Simulation summary

1. VCsSSe2 (P-1, no. 2), (100) slab, film 10.9 angstroms in thickness: DFT-r2SCAN largest local magnetic moment (spin contribution) 1.375 μ_B
2. VYGe (P4/nmm, no. 129): SevenNet-l3i5 (machine-learned potential) mean atomic volume 19.8 Å^3/atom
3. pilsenite (Bi4Te3), substitutional Ag impurity at the Bi site (AgBi) (6-fold site), sublattice concentration 1/16: DFT-r2SCAN energy of substitution 0.65 eV
4. ZnTi2O (Cmcm, no. 63), (110) slab, film 8.7 angstroms in thickness: vdW-DF3-opt2 (remark: doubtful: it includes the strain energy of another functional's geometry) surface energy per unit area 1.95 J/m^2
5. ordered PbS0.5Te0.5 (R3m, no. 160), (11-20) slab, film 12.8 angstroms in thickness: DFT-HSE06 calculated band-gap energy 1.64 eV
6. Ti4CoAg (P4/mmm), (110) surface, 8.3 Å film: DFT-PBEsol net spin moment 0.19 μB/atom
7. Sc3RuAl2 (P4/mmm), neutral Sc-on-Ru antisite, 24-atom cell, from the pure elements: TM (remark: doubtful: it includes the strain energy of another functional's geometry) defect formation enthalpy ΔH_f 2.15 eV
8. Ni2HfSi2 (I4/mmm, no. 139), substitutional Au impurity at the Hf site (AuHf), sublattice concentration 1/5: DFT-r2SCAN N(E) within ~0.4 eV of E_F 0.500 states/eV per atom